Calculated properties

crystal  space group  case  theory  work function φ [eV]
orthorhombic YNiAl3  #62  (0 1 0) surface plane, t_film = 6.0 Å  r²SCAN  4.02